Simulation summary

crystal	symmetry	theory	result
Y4In5Ga2	P2/m	DFT-r2SCAN	plasma frequency 3.61 eV; rms band velocity at the Fermi level 4.94 ×10⁵ m/s; ρ·λ 19.6 ×10⁻¹⁶ Ω m²; ħω_p,min 2.50 eV; ħω_p (max) 4.70 eV; ρ_0λ along the best axis 12.0 ×10⁻¹⁶ Ω m²
Au2PtIn	I-4m2	DFT-r2SCAN	mean interband ε″ (800–2500 nm) 23